Calculated properties

Compound & Space group & System & Functional & Remark & Result \\
\hline
In$_5$GaAs$_2$Sb$_4$ & Cm, No. 8 & - & r2SCAN & - & atomic volume 31.8 Å³ per atom \\
Hf2Ni2Au & P4/mbm & - & r2SCAN & - & density of electronic states g(E) within roughly 0.2 eV on either side of the Fermi level 0.512 states/eV per atom \\
Ta$_2$Pt$_2$S$_6$TeSe & Cm, No. 8 & - & PBEsol & - & atomic volume 19.7 Å³ per atom \\
intermetallic WPt$_4$Cu$_3$ & I4/mmm, No. 139 & - & rev-vdW-DF2 & doubtful: it includes the strain energy of another functional's geometry & E$_f$ -0.18 eV atom⁻¹ \\
TlGaSTe & P3m1, No. 156 & biaxially strained by +2% in the (0001) plane & rev-vdW-DF2 & - & atomic volume 29.9 Å³ per atom \\
rubidium aluminum phosphide (RbAlP) & C2/m, No. 12 & +1.6% [010] uniaxial strain & HSE06 & - & atomic volume 26.2 Å³ per atom \\
K$_2$BrI & P4/mmm, No. 123 & - & LDA & - & lowest q = 0 optical phonon frequency ν$_{opt}$ (minus sign if imaginary) 31.48 cm⁻¹; orientationally averaged electronic relative permittivity ε$_r$,∞ 2.934; long-wavelength refractive index n$_∞$ averaged over polarisation directions 1.713; n$_e$ − n$_o$ -0.005 \\
VFe3 & I4/mmm & - & AM05+SOC & doubtful & magnetization M 1.40 Bohr magnetons per atom \\
BaSrScBiO6 & R3 & - & AK13 & doubtful & m$_h$* (harmonic average over directions) 3.200 mₑ \\
CaRhO$_6$Br & P312, No. 149 & - & PBEsol & - & lowest q = 0 optical phonon frequency ν$_{opt}$ (minus sign if imaginary) 170.6 cm⁻¹ \\
calcium cobalt copper nitride (Ca$_2$CoCuN$_2$) & Pmmm, No. 47 & - & PBEsol & - & E$_f$ -0.66 eV atom⁻¹ \\
Mg4Pt2PdAg & R-3m & - & EAM (force field) & - & atomic volume 18.1 Å³ per atom \\
intermetallic LaRhAuGa$_2$ & P4/nmm, No. 129 & - & r2SCAN & - & E$_f$ -0.79 eV atom⁻¹ \\
C$_4$H$_5$BrN$_2$O & P$\bar{1}$, No. 2 & - & HSE12+SOC & - & calculated bandgap 5.52 eV \\
C$_2$H$_4$O$_2$SSe & Pc, No. 7 & at a pressure of 4.5 GPa & TM & - & m$_h$* (harmonic average over directions) 1.224 mₑ \\
MgAg$_2$C$_2$O$_6$ & P$\bar{3}$, No. 147 & - & SCAN & - & calculated bandgap 2.09 eV \\